| Crystal | Symmetry | Case | Method | Result |
|---|---|---|---|---|
| Ba₂IrBiO₆ | P-1 | - | LDA | electronic density of states near the Fermi level (within about 0.4 eV) 0.499 states/eV per atom; spin polarisation near the Fermi level -26.53 %; highest spin magnetic moment among all atomic sites 0.969 Bohr magnetons |
| (10-10) La₂Pd₆Sn surface | P-3m1 | slab thickness = 9.9 Å | r²SCAN | average nearest-neighbor distance 2.694 Å; slab thickness between the outermost nuclei 8.155 Å; smallest interatomic separation 2.571 Å |